First-principles data

formula; case; functional; remark; Wiberg bond order from Fe to the ligand's phenolic O; Wiberg bond order of the Fe–N(ring) bond; Wiberg bond order between Fe and coordinated water
[Fe(C9H6NO)(H2O)4]²⁺ complex in water; "octahedral, sextet, ligand bound by 1 phenolic O and 1 ring N; ligand, in any protonation state: 8-hydroxyquinolinate"; ωB97M-V/SMD//B3LYP-D4 with no outer waters; a ligand is largely a radical, so the oxidation state is only formal; 0.36; 0.23; 0.17